Relaxed structures from a DFT study of these cases:
- a single Cu adatom on TiN(111), with a full layer of F in the places of the next N
- a 2-atom Cu cluster on TiN(111), with a full layer of F in the places of the next N
- a 3-atom Cu cluster on TiN(111), with a full layer of F in the places of the next N
- a 4-atom Cu cluster on TiN(111), with a full layer of F in the places of the next N
- a 5-atom Cu cluster on TiN(111), with a full layer of F in the places of the next N
- a 6-atom Cu cluster on TiN(111), with a full layer of F in the places of the next N

They can include metastable forms and reference structures, such as a clean host or a free molecule. Learned potentials proposed many of the starting structures, and made any amorphous part.

A slab (CuF12N36O12Ti48), relaxed in r2SCAN+rVV10 with the first 48 atoms held:
109
Lattice="10.3475 0 0 -5.1737 8.9612 0 0 0 27.9" pbc="T T F"
O 1.725 0 2
O 6.898 0 2
O -0.862 1.494 2
O 4.311 1.494 2
O 1.725 2.987 2
O 6.898 2.987 2
O -0.862 4.481 2
O 4.311 4.481 2
O -3.449 5.974 2
O 1.725 5.974 2
O -0.862 7.468 2
O 4.311 7.468 2
Ti 3.449 0 2.95
Ti 8.623 0 2.95
Ti 0.862 1.494 2.95
Ti 6.036 1.494 2.95
Ti -1.725 2.987 2.95
Ti 3.449 2.987 2.95
Ti 0.862 4.481 2.95
Ti 6.036 4.481 2.95
Ti -1.725 5.974 2.95
Ti 3.449 5.974 2.95
Ti -4.312 7.468 2.95
Ti 0.862 7.468 2.95
N 0 0 4.17
N 5.174 0 4.17
N 2.587 1.494 4.17
N 7.761 1.494 4.17
N 0 2.987 4.17
N 5.174 2.987 4.17
N -2.587 4.481 4.17
N 2.587 4.481 4.17
N 0 5.974 4.17
N 5.174 5.974 4.17
N -2.587 7.468 4.17
N 2.587 7.468 4.17
Ti 1.725 0 5.389
Ti 6.898 0 5.389
Ti -0.862 1.494 5.389
Ti 4.311 1.494 5.389
Ti 1.725 2.987 5.389
Ti 6.898 2.987 5.389
Ti -0.862 4.481 5.389
Ti 4.311 4.481 5.389
Ti -3.449 5.974 5.389
Ti 1.725 5.974 5.389
Ti -0.862 7.468 5.389
Ti 4.311 7.468 5.389
N 3.45 0.002 6.623
N 8.625 0.003 6.622
N 0.864 1.496 6.623
N 6.038 1.496 6.624
N -1.724 2.99 6.622
N 3.45 2.989 6.621
N 0.864 4.484 6.623
N 6.037 4.483 6.623
N -1.723 5.977 6.622
N 3.45 5.977 6.623
N -4.31 7.47 6.625
N 0.865 7.47 6.623
Ti -0.001 0.003 7.872
Ti 5.174 0 7.87
Ti 2.589 1.497 7.87
Ti 7.764 1.495 7.87
Ti -0.001 2.988 7.871
Ti 5.172 2.99 7.871
Ti -2.585 4.485 7.87
Ti 2.59 4.481 7.87
Ti -0.001 5.978 7.87
Ti 5.174 5.975 7.871
Ti -2.584 7.469 7.872
Ti 2.59 7.471 7.871
N 1.728 0.004 9.092
N 6.902 0.001 9.083
N -0.862 1.495 9.077
N 4.311 1.495 9.081
N 1.727 2.988 9.083
N 6.899 2.99 9.087
N -0.863 4.484 9.081
N 4.311 4.481 9.076
N -3.446 5.974 9.089
N 1.728 5.977 9.088
N -0.862 7.469 9.076
N 4.309 7.47 9.085
Ti 3.463 0.001 10.168
Ti 8.626 0.008 10.168
Ti 0.854 1.502 10.168
Ti 6.034 1.491 10.167
Ti -1.717 2.986 10.168
Ti 3.453 2.992 10.167
Ti 0.86 4.479 10.167
Ti 6.029 4.482 10.167
Ti -1.715 5.977 10.167
Ti 3.455 5.97 10.168
Ti 0.855 7.473 10.168
Ti 6.031 7.469 10.165
F -0.002 0.015 11.438
F 5.179 0.006 11.43
F 2.587 1.493 11.413
F 7.758 1.501 11.42
F 0.003 2.995 11.429
F 5.178 2.988 11.422
F -2.59 4.491 11.416
F 2.585 4.484 11.42
F 0.006 5.976 11.424
F 2.593 7.47 11.414
F 5.171 5.962 11.469
F -2.57 7.471 11.452
Cu 6.17 7.128 13.38

A slab (CuF12N36O12Ti48), relaxed in RPBE with the first 48 atoms held:
109
Lattice="10.3475 0 0 -5.1737 8.9612 0 0 0 27.9" pbc="T T F"
O 1.725 0 2
O 6.898 0 2
O -0.862 1.494 2
O 4.311 1.494 2
O 1.725 2.987 2
O 6.898 2.987 2
O -0.862 4.481 2
O 4.311 4.481 2
O -3.449 5.974 2
O 1.725 5.974 2
O -0.862 7.468 2
O 4.311 7.468 2
Ti 3.449 0 2.95
Ti 8.623 0 2.95
Ti 0.862 1.494 2.95
Ti 6.036 1.494 2.95
Ti -1.725 2.987 2.95
Ti 3.449 2.987 2.95
Ti 0.862 4.481 2.95
Ti 6.036 4.481 2.95
Ti -1.725 5.974 2.95
Ti 3.449 5.974 2.95
Ti -4.312 7.468 2.95
Ti 0.862 7.468 2.95
N 0 0 4.17
N 5.174 0 4.17
N 2.587 1.494 4.17
N 7.761 1.494 4.17
N 0 2.987 4.17
N 5.174 2.987 4.17
N -2.587 4.481 4.17
N 2.587 4.481 4.17
N 0 5.974 4.17
N 5.174 5.974 4.17
N -2.587 7.468 4.17
N 2.587 7.468 4.17
Ti 1.725 0 5.389
Ti 6.898 0 5.389
Ti -0.862 1.494 5.389
Ti 4.311 1.494 5.389
Ti 1.725 2.987 5.389
Ti 6.898 2.987 5.389
Ti -0.862 4.481 5.389
Ti 4.311 4.481 5.389
Ti -3.449 5.974 5.389
Ti 1.725 5.974 5.389
Ti -0.862 7.468 5.389
Ti 4.311 7.468 5.389
N 3.451 0.006 6.654
N 0.867 1.498 6.654
N 6.035 1.496 6.667
N 3.45 2.989 6.66
N 8.617 2.989 6.654
N 0.865 4.481 6.667
N 6.034 4.481 6.66
N -1.73 5.973 6.654
N 3.45 5.973 6.661
N 0.867 7.464 6.654
N 6.035 7.466 6.667
N 3.451 8.955 6.654
Ti -0.002 0.016 7.908
Ti 2.59 1.498 7.916
Ti 7.775 1.487 7.908
Ti -0.013 2.978 7.907
Ti 5.169 2.996 7.937
Ti 2.597 4.481 7.937
Ti 7.756 4.481 7.916
Ti -0.013 5.983 7.908
Ti 5.168 5.965 7.937
Ti -2.573 7.474 7.908
Ti 2.59 7.464 7.916
Ti -0.002 8.946 7.908
N -0.862 1.494 9.096
N 4.311 4.481 9.116
N -0.862 7.468 9.096
N 1.742 0.031 9.155
N 4.302 1.524 9.2
N 1.755 2.994 9.2
N 6.878 3.011 9.2
N -0.898 4.481 9.154
N 1.755 5.968 9.2
N 6.877 5.951 9.2
N 4.302 7.438 9.2
N 1.742 8.93 9.154
Ti 8.665 0.037 10.258
Ti 0.809 1.512 10.258
Ti 6.059 1.454 10.251
Ti 8.634 2.932 10.258
Ti 0.817 4.481 10.251
Ti -1.714 6.03 10.258
Ti -4.289 7.506 10.251
Ti 0.809 7.45 10.258
Ti -1.682 8.924 10.258
Ti 3.501 3.079 10.371
Ti 5.93 4.481 10.372
Ti 3.502 5.882 10.372
F 2.587 1.494 11.515
F -2.586 4.481 11.515
F 2.586 7.469 11.515
F 0.019 0.053 11.576
F 7.798 1.45 11.576
F -0.055 2.978 11.576
F -0.056 5.984 11.576
F -2.551 7.511 11.576
F 0.019 8.909 11.576
F 5.388 2.627 11.714
F 2.169 4.484 11.713
F 5.381 6.335 11.713
Cu 4.311 4.476 12.698

A slab (CuF12N36O12Ti48), relaxed in PBEsol with the first 48 atoms held:
109
Lattice="10.3475 0 0 -5.1737 8.9612 0 0 0 27.9" pbc="T T F"
O 1.725 0 2
O 6.898 0 2
O -0.862 1.494 2
O 4.311 1.494 2
O 1.725 2.987 2
O 6.898 2.987 2
O -0.862 4.481 2
O 4.311 4.481 2
O -3.449 5.974 2
O 1.725 5.974 2
O -0.862 7.468 2
O 4.311 7.468 2
Ti 3.449 0 2.95
Ti 8.623 0 2.95
Ti 0.862 1.494 2.95
Ti 6.036 1.494 2.95
Ti -1.725 2.987 2.95
Ti 3.449 2.987 2.95
Ti 0.862 4.481 2.95
Ti 6.036 4.481 2.95
Ti -1.725 5.974 2.95
Ti 3.449 5.974 2.95
Ti -4.312 7.468 2.95
Ti 0.862 7.468 2.95
N 0 0 4.17
N 5.174 0 4.17
N 2.587 1.494 4.17
N 7.761 1.494 4.17
N 0 2.987 4.17
N 5.174 2.987 4.17
N -2.587 4.481 4.17
N 2.587 4.481 4.17
N 0 5.974 4.17
N 5.174 5.974 4.17
N -2.587 7.468 4.17
N 2.587 7.468 4.17
Ti 1.725 0 5.389
Ti 6.898 0 5.389
Ti -0.862 1.494 5.389
Ti 4.311 1.494 5.389
Ti 1.725 2.987 5.389
Ti 6.898 2.987 5.389
Ti -0.862 4.481 5.389
Ti 4.311 4.481 5.389
Ti -3.449 5.974 5.389
Ti 1.725 5.974 5.389
Ti -0.862 7.468 5.389
Ti 4.311 7.468 5.389
N 3.452 0.005 6.607
N 0.865 1.499 6.607
N 6.034 1.498 6.618
N 3.451 2.99 6.615
N 8.617 2.987 6.607
N 0.867 4.481 6.618
N 6.033 4.481 6.615
N -1.73 5.974 6.607
N 3.451 5.972 6.615
N 0.865 7.463 6.607
N 6.034 7.463 6.618
N 3.452 8.957 6.607
Ti 0.001 0.011 7.834
Ti 2.588 1.495 7.833
Ti 7.77 1.487 7.834
Ti -0.01 2.983 7.834
Ti -2.588 4.481 7.833
Ti -0.01 5.979 7.834
Ti -2.577 7.474 7.834
Ti 2.588 7.467 7.833
Ti 0.001 8.95 7.834
Ti 5.167 2.999 7.865
Ti 2.601 4.48 7.865
Ti 5.167 5.962 7.865
N 1.743 0.031 9.035
N -0.862 1.494 9.004
N -0.898 4.481 9.036
N 4.312 4.481 9.029
N -0.862 7.468 9.004
N 1.743 8.93 9.035
N 4.303 1.524 9.085
N 1.755 2.995 9.085
N 6.876 3.009 9.085
N 1.755 5.966 9.085
N 6.876 5.953 9.085
N 4.304 7.438 9.085
Ti 8.654 0.023 10.113
Ti 6.064 1.446 10.108
Ti 0.827 1.51 10.112
Ti 8.627 2.948 10.112
Ti 0.807 4.48 10.108
Ti -1.72 6.013 10.113
Ti -4.284 7.516 10.108
Ti 0.827 7.452 10.112
Ti -1.693 8.938 10.112
Ti 3.485 3.049 10.214
Ti 5.965 4.481 10.213
Ti 3.485 5.913 10.213
F 2.581 1.483 11.339
F -2.575 4.481 11.339
F 2.581 7.478 11.339
F 0.014 0.052 11.372
F 7.797 1.457 11.373
F -0.051 2.974 11.372
F -0.051 5.988 11.372
F -2.549 7.505 11.373
F 0.014 8.91 11.372
F 5.388 2.607 11.532
F 2.15 4.478 11.533
F 5.393 6.356 11.534
Cu 4.312 4.483 12.261
